Compound	Symmetry	System	Theory	Remark	Result
Ru2N	No. 166	+3.6% [0001]/[1-100] shear strain	GGA-PBEsol	-	density of states within about 0.2 eV of the Fermi level 1.061 states/eV per atom; mean Fermi velocity 4.304 10⁵ m/s
Ag3Cu3Al2	No. 166	biaxial ε∥ = -3.6%, (0001) plane	PBE+D3+SOC	doubtful: the k-mesh, or the interpolation on it, may be too coarse	density of states within about 0.2 eV of the Fermi level 0.265 states/eV per atom